Relaxed structures from a DFT study of gaseous SiCl3(iPr-amd); name: trichloro(N,N'-diisopropylacetamidinato)silane

They can include metastable forms and fragments. An ion may have rearranged or come apart. Learned potentials proposed many of the starting structures.

The cation of SiCl3(iPr-amd) (8 C, 3 Cl, 17 H, 2 N and 1 Si atoms, charge +1, doublet), relaxed in ωB97X-D3(BJ):
31
pbc="F F F"
Si -0.445 0.925 1.577
Cl 1.398 1.582 2.129
Cl -1.53 2.644 1.841
Cl -1.494 -0.373 2.729
C -2.994 1.325 -0.997
C -1.5 1.352 -1.333
C -0.929 2.755 -1.557
N -0.737 0.658 -0.28
C -0.028 -0.447 -0.484
C 0.112 -1.192 -1.768
N 0.514 -0.732 0.707
C 1.459 -1.799 0.973
C 2.838 -1.359 0.432
C 1.5 -2.131 2.459
H -3.347 0.296 -0.832
H -3.546 1.742 -1.852
H -3.223 1.927 -0.109
H -1.342 0.768 -2.25
H -1.093 3.406 -0.69
H -1.438 3.198 -2.425
H 0.149 2.716 -1.777
H -0.88 -1.45 -2.167
H 0.627 -0.564 -2.511
H 0.688 -2.114 -1.627
H 1.127 -2.681 0.396
H 3.544 -2.189 0.577
H 2.806 -1.117 -0.64
H 3.202 -0.483 0.986
H 2.244 -2.923 2.627
H 0.526 -2.491 2.817
H 1.793 -1.252 3.051

The anion of SiCl3(iPr-amd) (8 C, 3 Cl, 17 H, 2 N and 1 Si atoms, charge -1, doublet), relaxed in ωB97X-D3(BJ):
31
pbc="F F F"
Si -0.073 -0.169 2.009
Cl 1.606 0.985 2.608
Cl -1.562 0.572 3.411
Cl 0.233 -1.908 3.289
C -0.272 2.961 -0.258
C -1.276 2.065 0.478
C -2.668 2.111 -0.171
N -0.79 0.714 0.64
C -0.088 -0.042 -0.322
C -0.673 -0.361 -1.671
N 0.403 -1.049 0.54
C 1.465 -1.983 0.24
C 0.957 -3.229 -0.501
C 2.632 -1.315 -0.498
H 0.706 2.919 0.245
H -0.62 4.008 -0.276
H -0.131 2.629 -1.3
H -1.387 2.459 1.501
H -2.641 1.741 -1.209
H -3.064 3.142 -0.187
H -3.363 1.477 0.401
H -1.585 -0.991 -1.573
H -0.954 0.558 -2.209
H 0.048 -0.907 -2.299
H 1.839 -2.322 1.218
H 1.764 -3.972 -0.622
H 0.138 -3.691 0.071
H 0.575 -2.976 -1.503
H 3.473 -2.02 -0.623
H 2.983 -0.44 0.069
H 2.325 -0.967 -1.498

The neutral form of SiCl2(iPr-amd) (8 C, 2 Cl, 17 H, 2 N and 1 Si atoms, doublet), relaxed in ωB97X-D3(BJ):
30
pbc="F F F"
Si -0.369 0.003 -1.742
Cl -2.023 -0.711 -2.913
Cl 1.137 -1.276 -2.409
C 3.125 0.956 0.101
C 1.851 1.757 -0.179
C 1.985 2.609 -1.44
N 0.717 0.865 -0.346
C 0.015 0.24 0.562
C 0.153 0.346 2.048
N -0.88 -0.532 -0.082
C -1.841 -1.442 0.54
C -3.263 -0.885 0.467
C -1.721 -2.838 -0.07
H 3.99 1.628 0.22
H 3.325 0.266 -0.733
H 3.026 0.358 1.02
H 1.653 2.429 0.677
H 1.066 3.185 -1.625
H 2.829 3.309 -1.345
H 2.166 1.963 -2.314
H 0.843 1.154 2.319
H -0.826 0.536 2.512
H 0.543 -0.6 2.452
H -1.558 -1.517 1.604
H -3.582 -0.783 -0.58
H -3.32 0.108 0.942
H -3.966 -1.557 0.984
H -0.689 -3.211 0.012
H -2.391 -3.539 0.452
H -1.996 -2.822 -1.134

The cation of SiCl2(iPr-amd) (8 C, 2 Cl, 17 H, 2 N and 1 Si atoms, charge +1, singlet), relaxed in ωB97X-D3(BJ):
30
pbc="F F F"
Si 0.055 -0.154 -1.541
Cl 1.34 0.87 -2.665
Cl -1.097 -1.368 -2.617
C -0.712 3.189 0.159
C -1.581 1.96 -0.093
C -2.448 2.093 -1.341
N -0.741 0.764 -0.262
C -0.066 0.048 0.648
C -0.11 0.198 2.124
N 0.69 -0.822 -0.039
C 1.509 -1.943 0.447
C 0.639 -3.178 0.676
C 2.62 -2.186 -0.569
H -1.346 4.077 0.305
H -0.049 3.378 -0.699
H -0.09 3.068 1.059
H -2.232 1.776 0.777
H -3.07 1.199 -1.494
H -3.112 2.963 -1.249
H -1.82 2.248 -2.235
H -0.962 0.813 2.438
H -0.165 -0.789 2.605
H 0.822 0.683 2.455
H 1.957 -1.62 1.4
H 0.181 -3.509 -0.27
H -0.168 -2.98 1.398
H 1.25 -4.004 1.068
H 3.24 -1.289 -0.709
H 3.269 -3.006 -0.233
H 2.195 -2.479 -1.545

The anion of SiCl2(iPr-amd) (8 C, 2 Cl, 17 H, 2 N and 1 Si atoms, charge -1, singlet), relaxed in ωB97X-D3(BJ):
30
pbc="F F F"
Si 3.198 1.012 0.603
Cl 3.952 -0.476 2.05
Cl 4.368 0.281 -1.12
C -2.786 0.316 -1.301
C -1.957 0.876 -0.141
C -2.678 0.659 1.195
N -0.675 0.198 -0.126
C 0.41 0.827 0.173
C 0.417 2.314 0.501
N 1.622 0.175 0.197
C 1.659 -1.267 -0.134
C 1.255 -1.566 -1.581
C 0.92 -2.136 0.888
H -2.918 -0.771 -1.177
H -3.782 0.79 -1.353
H -2.267 0.483 -2.258
H -1.866 1.969 -0.305
H -2.097 1.084 2.029
H -3.681 1.123 1.197
H -2.79 -0.421 1.385
H 0.171 2.896 -0.402
H -0.342 2.54 1.265
H 1.394 2.654 0.863
H 2.72 -1.538 -0.053
H 1.824 -0.92 -2.267
H 0.18 -1.407 -1.74
H 1.502 -2.616 -1.819
H -0.167 -1.987 0.83
H 1.267 -1.892 1.904
H 1.147 -3.2 0.698
